DFT results

Calculations on Bi2In13Se21 (space group P-3) with r²SCAN+rVV10 yield a shear modulus of 22 GPa and a Young's modulus of 56 GPa.
Calculations on HfFeSi (space group Pnma) with r2SCAN meta-GGA yield a magnetic moment of 0.7 μB/atom.
Calculations on neutral V_O in CdTi₄(AsO₄)₆ (space group P1̄) (O-rich) with r2SCAN meta-GGA yield a formation energy of 1.9 eV.
Calculations on LaAu₂Cd₉ (space group I4₁/amd) with r2SCAN meta-GGA yield a magnetic moment of 0.0 μB/atom.
Calculations on LuNi4Ag (space group F-43m) with r2SCAN meta-GGA yield a largest atomic moment of 0.40 μB, a magnetisation of 0.20 T, a size of the spin polarisation at Fermi level of 66 % and a lead of parallel spins over the best other order of 11 meV per magnetic atom.
With r2SCAN meta-GGA, we obtain for MoPd₂₅Sn₆ (space group Pm3̄m) a volume of 16 Å³/atom.
With r²SCAN+rVV10, we obtain for Rb₂Ga₂Se₃(101̄) (space group C2/m) a surface energy of 0.3 J/m2.
Calculations on CdAlSbTe (space group Pmn2₁) with r²SCAN+rVV10 yield a density of 5.10 g/cm³ and a cohesive energy of 2.96 eV/atom.
Calculations on Li₂GeSe₃ (space group Cmc2₁) with r²SCAN+rVV10 yield a magnetic moment of 0.0 μB/atom.
Calculations on CaNi₉O₁₀ (space group P4/mmm) with r²SCAN+U+rVV10 yield a bulk modulus of 198 GPa.
Calculations on Ni₆Al₂C (space group Fm3̄m) with r2SCAN meta-GGA yield a bulk modulus of 209 GPa.
Calculations on Pt₃InSn₅ (space group C2/c) with r2SCAN meta-GGA yield a volume of 22 Å³/atom.
With r2SCAN meta-GGA, we obtain for AgCr₂F₇ (space group Pnma) a magnetic moment of 0.0 μB/atom.
Calculations on MgCdS₂ (space group P4̄m2) with r2SCAN meta-GGA yield a volume of 24 Å³/atom.
With r²SCAN+rVV10, we obtain for CuNiVO₄ (space group Imma) a density of 5.58 g/cm³, an energy above competing phases of 32 meV/atom and a cohesive energy of 5.38 eV/atom.
With HSE06, as a correction to r²SCAN+rVV10, we obtain for Zn₉O₈(OH)F(100) (space group Pm) an ionisation energy by HSE06 of 9.01 eV and an electron affinity by HSE06 at the most stable face of 6.32 eV.